Crystal, System, Method, Remark, Result
Σ51 (117)[1-10] symmetric tilt grain boundary in rock-salt ZrN, -, r²SCAN, not checked against measurements, specific grain boundary energy 2.27 J m-2; excess volume per unit area 0.86 Å
ion-pair production in the gas phase (e + C2H5I → C2H5⁺ + I⁻ + e), parent molecule: iodoethane, B2GP-PLYP-D3(BJ)//ωB97X-D3(BJ), not checked against measurements, thermodynamic threshold energy at 0 K 7.46 eV